DFT (r2SCAN) predicts that trigonal silver aluminum sulfide (P3m1) has a formation energy of -0.84 eV per atom.
DFT (r2SCAN) gives orthorhombic W4ScB (Pmmn) a formation energy of -0.18 eV per atom.
r2SCAN+U predicts that CuNi2O3 (C2/m) has a formation energy of -1.07 eV per atom.
DFT (r2SCAN) predicts that Sr3HfO5 (P4/nmm) has a formation energy of -3.21 eV per atom.
DFT (r2SCAN) gives perovskite sodium nickel fluoride a formation energy of -2.58 eV per atom.
DFT (r2SCAN) gives rhombohedral Ba2SiSb6 (R-3m) a formation energy of -0.33 eV per atom.
hybrid DFT (HSE06) predicts that monoclinic Mn2Be7O11 (P2_1) has a formation energy of -2.38 eV per atom.
r2SCAN+rVV10 gives trigonal ordered GaSb0.5As1.5 (P3_1) a formation energy of -0.03 eV per atom.
DFT (r2SCAN) gives triclinic ZrIn2BaSe6 (P-1) a formation energy of -1.32 eV per atom.
r2SCAN+U predicts that triclinic CaFeC2O6 (P-1) has a formation energy of -2.06 eV per atom.
r2SCAN+rVV10 predicts that monoclinic HgLu2SiO6 (P2_1/c) has a formation energy of -3.01 eV per atom.
DFT (r2SCAN) gives monoclinic Sn5ZnSr (Cc) a formation energy of -0.20 eV per atom.